amorphous InGaZnO4, O atom (neighbours Ga at 1.86 Å (which has 4 O), Zn at 1.98 Å (4 O), Zn at 2.24 Å (4 O), In at 2.25 Å (5 O); 2.43 Å from the defect) at an O vacancy (charge +2; the missing O was bonded to 2 In, 1 Ga and 1 Zn; nearest metals Ga at 2.1 Å, In at 2.4 Å, Zn at 2.6 Å, In at 2.8 Å and Zn at 3.2 Å) | LAK with a full core hole on r²SCAN geometries (remark: such values missed their lab check; a learned potential made the glass; includes a lasting rearrangement of the glass) | O K-edge XANES onset shift (same atom, with defect minus without): -0.05 eV | O K-edge XAS spectral centroid relative to that of the same atom in the absence of the defect: -0.31 eV
Hf(OEt)4 adsorbed on α-cristobalite SiO2(101) with 2.4 OSiMe3 and 2.4 OH per nm², adsorbed without dissociation, 0.61/nm² | HSE06-D3//r²SCAN+rVV10 (remark: not checked against measurements; one of several forms of this termination; counts from the monomer, though the vapour can be largely dimers) | E_ads (negative for stable adsorption): -1.06 eV
a-GaZnO (Ga:Zn = 1:1), O vacancy (charge +1; the missing O was bonded to 2 Ga and 1 Zn; nearest metals Ga at 1.9 Å, Zn at 2.2 Å, Ga at 2.9 Å, Ga at 3.0 Å and Ga at 3.6 Å) | LAK on r²SCAN geometries (remark: not checked against measurements; a learned potential made the glass; this form is never the stable one in HSE06) | standard deviation of the full EPR spectrum due to In, Ga and H hyperfine splittings: 29.0 mT | residual In, Ga and H hyperfine-induced ESR width without the dominant nucleus (SD of the full spectrum about its centre): 1.5 mT | spin participation ratio (as a fraction of a cell of about 160 atoms): 0.045
pristine p(2×2)-reconstructed Ge(100) with buckled dimers, O atom (bonded to C, and to Ge of the surface) of intact adsorbed HCOOH, coverage 0.78 × 10¹⁴ cm⁻² | r²SCAN ΔSCF on r²SCAN+rVV10 geometries (remark: not checked against measurements) | initial-state contribution to the oxygen 1s chemical shift from oxygen bonded to carbon in HCOOH vapour: 2.04 eV
gaseous Ni(CO)3(py), name: tricarbonyl(pyridine)nickel | ωB97X-D3(BJ) | zero-point energy: 3.138 eV
NbB2 (P6/mmm), Co migration by the vacancy mechanism, on Nb's site, paired with a vacancy of Nb | r²SCAN (remark: not checked against measurements; the ideal crystal is unstable in this method; an upper bound; a lower path may be missing; activation energies built on it missed their lab check) | barrier to migration parallel to the (001) plane: 4.76 eV | upper limit on the migration energy for diffusion in all three dimensions: 6.72 eV | peak energy of the highest impurity–vacancy exchange step, measured from the most strongly bound impurity–vacancy pair: 0.97 eV
AlN in the flat-layer P6_3/mmc-type hexagonal structure (planarity imposed), with Mg on 25% and Ta on 12.5% of cation sites, film constrained in plane to the (0001) net of the wurtzite phase, equibiaxial strain -2%, alloy modeled by one Al30Mg12Ta6N48 SQS | r²SCAN+rVV10 | unit-cell volume per cation site: 19.72 Å³ | c/a: 1.453 | mean of the two in-plane normal stresses (positive in tension): -40.0 GPa
monocation [Y(SO4)(H2O)7]⁺ in water solution, square antiprismatic, singlet, ligand bound by 1 sulfuryl O; ligand, in any protonation state: sulfate | ωB97M-V/SMD//B3LYP-D4 with no outer waters | Y partial atomic charge (IAO): 1.46 e | IAO charge on the SO4 ligand: -1.52 e | IAO group charge averaged over the water ligands: 0.15 e | most positive H atomic charge (IAO): 0.434 e
monoclinic HfO2, complex formed by Hf-site Ti and an O self-interstitial, charge +2, atom: Ti with 8 O at 1.92 to 2.24 Å, part of the defect | PBEsol ΔSCF on r²SCAN geometries (remark: such values missed their lab check, which had only other elements) | Ti 2p binding energy minus that of titanium substituting for hafnium in charge state 0: 0.56 eV
bis(1-dimethylamino-2-propoxo)copper adsorbed on bare Cu(111), adsorbed without dissociation, 0.67/nm² | vdW-DF2 (remark: partly dissociated, with a bond stretched by over 18%) | shortest bond length between adsorbate Cu and surface Cu: 2.63 Å
an O vacancy near the interface of SiO2 on relaxed Si0.25Ge0.75(001), 0.1 Å into the Si0.25Ge0.75 from interface 1, total charge 0, reaction: Si-Si + H2 → Si-H + H-Si | r²SCAN+rVV10 + transition-state theory with a kT/h prefactor (remark: one path at one site in one model; the reactants have a lower arrangement; not checked against measurements) | log10 kf (kf in s⁻¹, ZPE-corrected) at 125 °C: -5.1 | log10 kf (kf in s⁻¹, ZPE-corrected) at 400 °C: 2.5
bare W(110), HfI4 adsorbed on a full inhibitor layer of bis(dimethylamino)dimethylsilane (bound by SiMe2(NMe2)2 → SiC4H12N* + C2H6N*; 1.3 per nm²), less one molecule per cell,, 1.48 nm² cell | transition-state theory on r²SCAN+rVV10 (remark: not checked against measurements; with estimated vibrations) | Arrhenius activation energy of molecular desorption at 250 °C: 4.48 eV | log10 of the pre-exponential factor for molecular desorption in s⁻¹ at 250 °C: 18.8 | log10 of the molecular desorption rate constant in s⁻¹ at 150 °C: -34.6 | log10 of the molecular desorption rate constant in s⁻¹ at 250 °C: -24.3 | log10 of the molecular desorption rate constant in s⁻¹ at 350 °C: -17.4